Computed values

missing nitrogen atom with 2 added hydrogen atoms near the GaN(0001)/Al2SiO5 interface, 1.5 Å into the GaN from interface 1, the Ga face, (0001), of GaN against Al2SiO5 by r2SCAN (remark: one site in one model; the defect moves or rebonds away from this site; its depth differs with its charge; not checked against measurements) => binding energy (positive if bound) relative to 2 separate atoms of interstitial H 5.1 Å into the GaN (Fermi level at the CBM of GaN) 3.75 eV